Simulation summary

aluminium (Al) (Fm-3m), (7 -1 1) face, stepped surface with (100) terraces, unreconstructed by PBEsol (remark: not checked against measurements) → work function 4.26 eV
tungsten silicide (WSi2) (I4/mmm), (112) face, outer planes as cut: Si/Si/W/Si at depths of 0.0/0.7/1.3/2.0 Å, axes: 3.2 × 3.2 × 7.9 Å by rev-vdW-DF2 (remark: not checked against measurements) → work function 4.70 eV [lab value: WSi2 (I4/mmm): work function = 4.7 eV (300 K)]
epitaxial Ni monolayer with the in-plane lattice constant of its Ru(0001) substrate by RPBE (remark: the added element's arrangement is assumed) → work function 4.54 eV
ScSi (Cmcm), (131) surface, outer planes as cut: Sc/Si/Si/Sc at depths of 0.0/0.3/0.4/0.7 Å, axes: 4.0 × 9.9 × 3.7 Å by rev-vdW-DF2 (remark: not checked against measurements) → work function 3.75 eV